First-principles data

At the r²SCAN+U+rVV10 level, rhombohedral CsCo2AsBr8 (R-3) shows an electrons per atom (filled shells, As 4p) of 2.4, an electrons per atom (filled shells, Br 4p) of 5.4 and a band centre from the valence band top (filled shells, Br 4p) of -1.86 eV.

According to r²SCAN, Y2CuSe4 (P21/m) has an electrons per atom (filled shells, Y 4d) of 1.8, an electrons per atom (filled shells, Cu 3d) of 9.7, a band centre from the Fermi level (filled shells, Cu 3d) of -3.03 eV, an electrons per atom (filled shells, Se 4p) of 4.7 and a band centre from the Fermi level (filled shells, Se 4p) of -3.71 eV.

According to r²SCAN, tetragonal YRuRh2B (P4/mmm) has an electrons per atom (filled shells, B 2p) of 2.4 and a band centre from the Fermi level (filled shells, B 2p) of -4.19 eV.

At the r²SCAN level, tetragonal MnNi6Ir (P4/mmm) shows an electrons per atom (filled shells, Mn 3d) of 5.7, a band centre from the Fermi level (filled shells, Mn 3d) of -2.80 eV, an electrons per atom (filled shells, Ni 3d) of 8.8, a band centre from the Fermi level (filled shells, Ni 3d) of -2.43 eV, an electrons per atom (filled shells, Ir 5d) of 8.0 and a band centre from the Fermi level (filled shells, Ir 5d) of -3.88 eV.